## K2ReCl2F4 (P-1, no. 2)
r2SCAN+rVV10 results
formation energy per atom: -2.38 eV atom⁻¹

## Cu3MoO3 (I4/mmm, no. 139)
r2SCAN meta-GGA results
formation energy per atom: -1.04 eV atom⁻¹

## CoScVS4 (Cm, no. 8)
r2SCAN+rVV10 results
formation energy per atom: -1.32 eV atom⁻¹

## SnSi3 (C2)
r2SCAN meta-GGA results
formation energy per atom: 0.06 eV atom⁻¹

## Ag3NiNbO5 (P-1, no. 2)
r2SCAN+U results
formation energy per atom: -1.40 eV atom⁻¹

## Mn4CoAu (P42/mmc, no. 131)
r2SCAN meta-GGA results
formation energy per atom: -0.19 eV atom⁻¹

## ScCr2As2 (P-3m1, no. 164)
r2SCAN+rVV10 results
formation energy per atom: -0.67 eV atom⁻¹

## arsenic(III) selenide (As2Se3) (C2/m, no. 12)
r2SCAN+D4 results
formation energy per atom: -0.11 eV atom⁻¹
lab value: As2Se3 (phase not stated): formation enthalpy = -102.6 kJ/mol